crystal	space group	theory	lowest optical phonon at the zone centre (negative if imaginary) [cm⁻¹]
Al1 Ge2 Mg1 Y1	P3m1, trigonal	LDA	118.1